Compound  Symmetry  Case  Method  Remark  Result
Au2Cu2SnBi intermetallic  I4mm, no. 107  Ni_Au defect (next to 1 Au, 4 Bi, 4 Cu and 1 Sn), 1 in 10  GAM  -  DOS near EF (about ±0.4 eV) 0.353 states/eV per atom
Ca6FeN5 (calcium iron nitride)  P63/mcm, no. 193  F_i⁰ defect, 24-atom cell  HISS  -  M_tot per cell 5 Bohr magnetons; largest single-site spin moment (m_max) 2.483 Bohr magnetons
Ba2AuCu intermetallic  R3m, no. 160  -  SevenNet-0 (machine-learned potential)  -  bulk modulus B0 26 GPa
Rb2NaP  P63/mmc  -  sX-LDA  -  calculated lowest direct bandgap 0.414 eV; directionally averaged hole effective mass (harmonic mean) 1.026 mₑ
Cs2MgI4 (cesium magnesium iodide)  I4/mmm, no. 139  -  PBEsol  -  formation enthalpy -1.53 eV per atom
B2Li2S5  Cmcm, no. 63  Se_S defect (site 1 of 3), 1 in 30  HSE06  -  calculated width of the largest electronic gap close to EF 3.339 eV; calculated occupied-unoccupied gap 3.339 eV
CdZn4O5 (cadmium zinc oxide)  I-4, no. 82  -  PBEsol  doubtful: the gap is so narrow that the bands may be inverted  average electron effective mass 0.06 mₑ
Zr3InB (zirconium indium boride)  Pm-3m, no. 221  -  OFR2  -  DOS near EF (about ±0.4 eV) 0.565 states/eV per atom
Al2Ga3P3Sb2  R3m, no. 160  Se_Sb defect (next to 4 Ga), 1 in 8  r2SCAN  -  length of lattice vector a 4.048 angstrom; lattice parameter c 49.75 angstrom; mean distance between the dopant and its 4 nearest neighbours 2.571 angstrom; volume change per atom -0.600 %
La2IrPd intermetallic  Fm-3m, no. 225  Fe_Ir defect, 1 in 8  r2SCAN  doubtful: the run may have ended in a false, metastable or unconverged electronic or spin state  length of lattice vector a 7.247 angstrom; mean distance between the dopant and its 8 nearest neighbours 3.185 angstrom; volume change per atom 0.403 %
KNaC2 (potassium sodium carbide)  Pnma, no. 62  (010)-oriented surface, 8.2 Å film  r²SCAN+D3(BJ)-ATM  -  conduction band minimum below the vacuum level 0.91 eV
ZrNbW4  F-43m  Ta substituting for Zr, 1 in 4  PBEsol  -  ΔE_sub 0.75 eV
Y2AlCo2Ir  C2/m  -  SCAN+rVV10  -  mean atomic volume 16.1 Å³/atom
Ca2FeO6Sb  P21/c, no. 14  Sb_Fe⁰ defect, 40-atom cell  r2SCAN  not the ground state  calculated width of the largest electronic gap close to EF 1.360 eV; calculated occupied-unoccupied gap 0.000 eV
Ni2PdAu3Zn6 intermetallic  I4mm, no. 107  -  LDA  doubtful: it includes the strain energy of another functional's geometry  mixing enthalpy with respect to P4/mmm NiAu2Zn3 and P4/mmm NiPd2Zn3 0.734 meV atom⁻¹
Ta4BiS7 (tantalum bismuth sulfide)  R-3m, no. 166  far pair  HSE12s  -  DOS near EF (about ±0.4 eV) 0.432 states/eV per atom